Computed values

formula  symmetry  system  method  remark  result
BaCaGa6SiGe  Amm2  -  AM05  -  N(E) within ~0.4 eV of EF 0.276 states/eV per atom
Ag₅ScY₄  P4/mmm, tetragonal  (110)-oriented surface, 9.9-Å-thick slab  HSEsol  -  N(E) within ~0.2 eV of EF 0.778 states/eV per atom
Pb4SnSe4Te  R-3m  -  r2SCAN  -  cell volume per atom 30.1 Å³/atom
Al₄Ir₂NiRh  P4mm, tetragonal  neutral aluminum vacancy (next to 6 Al, 4 Ir and 4 Ni), supercell size: 32 atoms, reference: pure elements  r2SCAN  -  defect formation enthalpy ΔHf 2.33 eV
As₄Co₂Pd₂Ti₃  Pm, monoclinic  platinum atom occupying a palladium lattice site (10-fold site), 1 in every 6 substituted  r2SCAN  -  lattice constant a 6.260 Å; b-axis lattice constant 3.777 Å; length of lattice vector c 7.182 Å; average distance from the impurity site to the 10 nearest atoms 2.751 Å; volume change per atom -0.030 %
As₂Ca  Pnma, orthorhombic  (001)-oriented surface, 5.2-Å-thick slab  mBEEF  doubtful: it includes the strain energy of another functional's geometry  γ_surf 0.64 J/m2
GeNbPt  Pnma, orthorhombic  (001)-oriented surface, 3.7-Å-thick slab  optB88-vdW  -  N(E) within ~0.2 eV of EF 0.812 states/eV per atom
As₂Cu₄Y  P4₂/mnm, tetragonal  (001)-oriented surface, 9.7-Å-thick slab  PBEsol  -  γ_surf 1.24 J/m2
ordered Hg₀.₅Zn₀.₅S  Pmc2₁, orthorhombic  -  vdW-DF-C09  -  electron effective mass 0.09 m_e
4H(b)-Se₂Ta  -  lithium atom occupying a tantalum lattice site (site 1 of 2), 1 in every 12 substituted  r²SCAN+D3(BJ)  -  lattice constant a 3.486 Å; length of lattice vector c 25.04 Å; average distance from the impurity site to the 6 nearest atoms 2.592 Å; volume change per atom 0.534 %
Ba2Sr4Bi3O2  I4/mmm  (101) surface, 14.9 Å film  r2SCAN  -  work function 2.87 eV
In₆S₂Se₃Te  Cm, monoclinic  two-dimensional (2D) nanosheet, 1L  r²SCAN+D3(BJ)  -  formation energy per atom -0.60 eV per atom
Mo₃Se₈V  Pmm2, orthorhombic  sulfur atom occupying a selenium lattice site (site 2 of 4), S doping level: 6.25%  GFN1-xTB (tight binding)  doubtful: it relaxed to a cell whose proportions differ from the given one's by over 8%  N(E) within ~0.4 eV of EF 0.549 states/eV per atom
ordered LiMg₀.₅Cd₀.₅Bi  P4̄m2, tetragonal  -  HISS  -  computed widest DOS gap near the Fermi level EF 0.632 eV; computed highest occupied to lowest unoccupied eigenvalue gap 0.632 eV
FH₂K₃  I4/mmm, tetragonal  neutral potassium vacancy (next to 4 F and 2 H), supercell of 30 atoms  r²SCAN+rVV10  -  total spin moment per cell 1 μ_B; maximum local spin moment 0.181 μ_B
SnGe12Si  R3m  neutral Ge vacancy (site 9 of 12), 42-atom cell  HSE06  -  computed highest occupied to lowest unoccupied eigenvalue gap 0.000 eV
Hf2TaSi2  P4/mbm  (100) surface, 13.6 Å film  HSE06  -  work function 3.96 eV
Ge₃HfPd₃Sc₂  Amm2, orthorhombic  (010)-oriented surface, 11.6-Å-thick slab  vdW-DF3-opt2  -  N(E) within ~0.2 eV of EF 0.537 states/eV per atom
Sc2FeAg  P4/mmm  (110) surface, 4.4 Å film  HSE06  doubtful  work function 2.92 eV
BiBr₆CsLi₂  R3̄, rhombohedral  palladium atom occupying a lithium lattice site, 1 in every 6 substituted  r2SCAN  -  substitutional energy 3.61 eV
Br₉Nb₂S₄Tl₅  C2/m, monoclinic  cadmium atom occupying a thallium lattice site (6-fold site), 1 in every 10 substituted  PBEsol  -  substitutional energy 1.27 eV
BrMgSbSe₂  -  (110)-oriented slab, ~11 Å thick, indexed on the ordered crystal's axes, outermost Br replaced by I  r2SCAN  -  computed bandgap energy 1.85 eV
CaGa₂N₄Si  I4̄2m, tetragonal  (100)-oriented surface, 12.3-Å-thick slab  r²SCAN+rVV10  -  ionization energy 5.59 eV
MnMoV₂  Fm3̄m, cubic  zinc atom occupying a manganese lattice site, 1 in every 8 substituted  r2SCAN  -  lattice constant a 5.936 Å; average distance from the impurity site to the 8 nearest atoms 2.643 Å; volume change per atom 0.826 %